Simulation summary

Within OFR2, a neutral In-site vacancy (V(In)) (site 2 of 4) in monoclinic In6N2P3As in Cm, #8 (36-atom supercell, elemental reference states) (remark: doubtful: it includes the strain energy of another functional's geometry) is found to have an energy of formation of 2.68 eV. Within PET-MAD-S 1.6 (machine-learned potential), neutral He at an interstitial site (He(i)) in tetragonal Nb2AlSb3 in P-4m2, #115 (24-atom supercell, elemental reference states) is found to have an energy of formation of 2.84 eV. Within r²SCAN, neutral F at an interstitial site (F(i)) in trigonal RbHgBiBr6 in P312, #149 (27-atom supercell, elemental reference states) (remark: doubtful: it includes the strain energy of another functional's geometry) is found to have an energy of formation of -1.28 eV. Within vdW-DF-C09, a neutral Hf-site vacancy (V(Hf)) (site 1 of 2) in tetragonal Hf3Si in I4/mmm, #139 (36-atom simulation cell, Hf-rich chemical potentials) (remark: doubtful: it includes the strain energy of another functional's geometry) is found to have an energy of formation of 1.84 eV.